Calculated properties

Crystal; Space group; System; Method; Mean initial-state Ni 2p3/2 core-level binding energy [eV]; Span of 2p3/2 core-level energies over all nickel sites without final-state effects [eV]
LaNi2; I4/mmm; element: Ni; r2SCAN, initial state alone; 852.32; 0.02